Simulation summary

crystal, space group, case, theory, remark, result
Ca3N4, C2/m, -, DFT-r2SCAN, -, visible transmittance T_vis at a film thickness of 10 nm 80 %
Au2Cu6Mn, C2/m, 197Au Mössbauer spectroscopy, DFT-r2SCAN, -, gold quadrupole splitting Δ 0.65 mm/s; EFG tensor eigenvalue V_zz for Au 5.62 ×10²¹ V/m²; asymmetry parameter η of the Au EFG tensor 0.74
Ca2LaNbO6, Pc, Ti on Nb's site, r2SCAN with HSE06 band edges, -, trap level E_t − E_v (0/−) 1.19 eV; trap depth E_c − E_t (0/−) 3.92 eV
V4Ag2CaO12, P4/nbm, positive charge carriers (holes), r2SCAN+SOC, "The holes are so heavy that they may hop rather than move in bands, which the calculation assumes", maximum PF/τ at room temperature 5.0 ×10¹⁰ W/(m K² s); maximum PF/τ at 600 K 6.2 ×10¹⁰ W/(m K² s); maximum PF/τ at 900 K 5.9 ×10¹⁰ W/(m K² s)
Ir2Ni6V, C2/m, -, DFT-r2SCAN, -, absolute value of eQV_zz/h at the iridium nucleus 186 MHz; Ir NQR frequency ν_NQR (highest line) 94.5 MHz
MgIrBr6, C2/m, -, r2SCAN+rVV10, -, absolute value of eQV_zz/h at the iridium nucleus 518 MHz; Ir NQR frequency ν_NQR (highest line) 261 MHz
HgCuAgGeTe4, I-4, -, GW (G0W0@HSE06), -, computed E_g^dir 0.32 eV
InAsSb (Sb content 31.25%)/InGaSb (In content 56.25%) heterostructure grown on InAs0.6875Sb0.3125(001), -, -, HSE06+SOC, -, computed band gap of InAs0.6875Sb0.3125 0.073 eV
Ge4SiS6, Cc, -, HSE06+SOC, -, intrinsic carrier density at 900 K 4.6e+14 per cm³
ordered Ga0.2Al0.8Sb, Imm2, -, HSE06+SOC, -, Seebeck coefficient S of the undoped material at 600 K -220 μV K⁻¹
PtSeS on BiOBr, -, -, r2SCAN+rVV10, -, interface dipole potential step 0.098 eV
IrK2Cl4F2, C2/m, -, DFT-r2SCAN, -, absolute local spin moment on Ir including SOC 0.02 μB; total spin moment M_spin with spin–orbit coupling (SOC) 0.06 μB per formula unit
hexagonal antiperovskite Ba3SbN, P63/mmc, Ba vacancy, r2SCAN+rVV10 with HSE06 band edges, -, trap level E_t − E_v (2+/+) 0.32 eV; trap depth E_c − E_t (2+/+) 1.11 eV
Al2IrBa, Cmcm, 193Ir Mössbauer spectroscopy, DFT-r2SCAN, -, iridium quadrupole splitting Δ 3.88 mm/s; EFG tensor eigenvalue V_zz for Ir 25.1 ×10²¹ V/m²; asymmetry parameter η of the Ir EFG tensor 0.04
hexagonal antiperovskite Ba3NaN, -, -, r2SCAN+rVV10, -, formation energy -0.42 eV/atom
petedunnite (CaZnSi2O6), C2/c, holes, HSE06+SOC, -, maximum PF/τ at room temperature 11 ×10¹⁰ W/(m K² s); maximum PF/τ at 600 K 16 ×10¹⁰ W/(m K² s); maximum PF/τ at 900 K 19 ×10¹⁰ W/(m K² s)
beta-NaFeO2-type magnesium tin nitride, -, N self-interstitial, r2SCAN with HSE06 band edges, further charges may be stable, trap level E_t − E_v (3+/2+) 0.11 eV
Hg2PbCs3F9, P-3m1, -, DFT-r2SCAN, -, EFG tensor eigenvalue V_zz for Pb -0.70 ×10²¹ V/m²; EFG tensor eigenvalue V_zz for Hg 0.61 ×10²¹ V/m²; asymmetry parameter η of the Hg EFG tensor 0.00; absolute value of eQV_zz/h at the mercury nucleus 5.71 MHz; Hg NQR frequency ν_NQR (highest line) 2.85 MHz
SnBS3, P2_1/c, -, r2SCAN+SOC, -, intrinsic S at T = 900 K (DOS scattering model) -1039 μV K⁻¹
Ba2OSe, Pmn2_1, O antisite on the Se site, r2SCAN+rVV10 with HSE06 band edges, -, trap level E_t − E_v (+/0) 0.43 eV
AuPd14Mg, Amm2, 197Au Mössbauer spectroscopy, DFT-r2SCAN, -, gold quadrupole splitting Δ 1.34 mm/s; EFG tensor eigenvalue V_zz for Au 12.5 ×10²¹ V/m²; asymmetry parameter η of the Au EFG tensor 0.24
rhombohedral YOF, R-3m, "interstitial W, in the growth that favours it most", r2SCAN with HSE06 band edges, further charges may be stable, defect formation energy with E_F halfway between the VBM and CBM 5.42 eV
NbMnSn4, P6222, -, r2SCAN+SOC, -, orbital magnetic moment of manganese with spins along c 0.037 μB; orbital moment of Mn for a-axis magnetisation 0.021 μB
Mo(110) on a LiGaO2(100) (β-NaFeO2 structure) substrate, -, -, r2SCAN+rVV10 with HSE06 band edges, -, electron barrier height 1.21 eV